DFT results

Within r2SCAN meta-GGA, Ti4SnC3 (space group R-3m) is found to have a net moment of 0.0 μB/atom. Within r2SCAN meta-GGA, Ru3Zr3GeAs2 (space group P-62m) is found to have a density of 8.98 g/cm³, a cohesive energy of 6.01 eV/atom and a states at Fermi level of 0.479 per eV per atom. K2Ge2Se5 (space group C2/c) (temperature: 300) was studied in Boltzmann equation in r2SCAN+rVV10, where its mean width of the phonons, as a share of their frequency, in r2SCAN with dispersion forces at 300 K equals 8.1 %. Within r2SCAN meta-GGA, Rh2ZnIn (space group Fm-3m) is found to have a density of 10.75 g/cm³, an energy above competing phases of -10 meV/atom, a cohesive energy of 4.20 eV/atom and a states at Fermi level of 0.32 per eV per atom. Within r2SCAN meta-GGA, Na2SiN2 (space group Ibam) (remark: without LO-TO splitting) is found to have a top optical phonon of 891 cm-1. Within linear response in PBEsol, V3Re4Si (space group R-3m) is found to have an electron-phonon coupling λ of 0.49. NaBa2NH2 (space group P-3m1) was studied in r2SCAN+rVV10 with independent particles and r2SCAN+rVV10's gap, where its electronic permittivity by independent particles equals 5.45. Within HSE06 hybrid DFT, AlNa2RbH6 (space group R3m) is found to have a theoretical least direct gap of 3.73 eV. ZrBeB (space group P63/mmc) was studied in isotropic Eliashberg theory in r2SCAN, where its superconducting temperature by isotropic Eliashberg theory in r2SCAN equals 1.2 K. Pt3O11N2 (space group P312) was studied in r2SCAN+D4, where its density equals 5.99 g/cm³ and its energy above competing phases equals 89 meV/atom. TiScN2 (space group P4/mmm) was studied in r2SCAN, from the optical spectrum, where its plasma energy of the free electrons equals 5.91 eV. Within HSE06 hybrid DFT, Sr3BC2H (space group P4/mmm) is found to have a net moment of 0.0 μB/atom. Within r2SCAN+rVV10, Li2CaTeI2 (space group I4/mmm) is found to have a net moment of 0.0 μB/atom. WKO3 (space group Pm-3m) was studied in r2SCAN meta-GGA, where its energy of formation equals -2.3 eV/atom. Within r2SCAN meta-GGA, Pd2Sr3 (space group P4/mbm) is found to have a volume of 30 Å³/atom. Within anisotropic Eliashberg theory in PBEsol, SnAlSr (space group P6_3mc) is found to have a superconducting temperature by anisotropic Eliashberg theory of 1.2 K.